[r2SCAN+rVV10//rev-vdW-DF2] surface step RhCl* + H* → Rh* + HCl* on the Rh(111) surface (remark: the same calculation in rev-vdW-DF2 missed its lab check; only an estimate, as no saddle converged; the slab's lower magnetic state isn't used): E_act vs. separately adsorbed reactants = 1.77 eV
[optB88-vdW//rev-vdW-DF2] CHC(O)O + O → CC(O)O + OH reaction with all species adsorbed on Mo(110) (remark: the same calculation in rev-vdW-DF2 missed its lab check): E_act vs. separately adsorbed reactants = 1.49 eV
[RPBE//rev-vdW-DF2] reaction Ru(dmpd)* + H* → Ru* + Hdmpd* on Ru(10-11), Hdmpd: 2,4-dimethyl-1,3-pentadiene, dmpd: 2,4-dimethylpentadienyl (remark: close to its periodic image, so may depend on the cell's size; the saddle is only one stage's, and another may be higher; DFT didn't follow the whole path; an earlier saddle may be higher): E_act vs. separately adsorbed reactants = 1.57 eV
[RPBE//rev-vdW-DF2] CHCHCHCHC(CH)O + O → CHCHCHCHC(C)O + OH reaction with all species adsorbed on Ir(211): E_act vs. separately adsorbed reactants = 1.60 eV
[rev-vdW-DF2] N2H4 + Cl → NH2NH + HCl reaction with all species adsorbed on Ni(111) (remark: this method missed its lab check; probably too high; only an estimate, as no saddle converged): E_act vs. separately adsorbed reactants = 1.36 eV
[r2SCAN+rVV10//rev-vdW-DF2] N2H4 + Br → NH2NH + HBr reaction with all species adsorbed on W(110) (remark: the same calculation in rev-vdW-DF2 missed its lab check; a lower path, on which other bonds change too, may exist): E_act vs. separately adsorbed reactants = 2.46 eV
[RPBE//rev-vdW-DF2] reaction Cu(dmap)* + H* → Cu* + Hdmap* on Cu(111), Hdmap: 1-dimethylamino-2-propanol, dmap: 1-dimethylamino-2-propoxide (remark: the saddle is only one stage's, and another may be higher; DFT didn't follow the whole path): E_act vs. separately adsorbed reactants = 0.57 eV
[optB88-vdW//rev-vdW-DF2] the reaction Co(iPr-amd)* + H* → Co* + HiPr-amd* on Co(0001), HiPr-amd: N,N'-diisopropylacetamidine, iPr-amd: N,N'-diisopropylacetamidinate (remark: the same calculation in rev-vdW-DF2 missed its lab check; the saddle is only one stage's, and another may be higher; DFT didn't follow the whole path): E_act vs. separately adsorbed reactants = 1.65 eV